Calculated properties

| compound | space group | functional | result |
|---|---|---|---|
| AlLa2Si | Amm2, #38 | DFT-r2SCAN | mean atomic volume 27.7 Å^3/atom |
| Au4Ca11In9 | Cmmm, #65 | DFT-r2SCAN | formation energy per atom -0.68 eV/atom |